compound; space group; functional; calculated band gap [eV]
sodium cadmium indium chloride (NaCdInCl6); #149; DD-r2SCANH; 6.48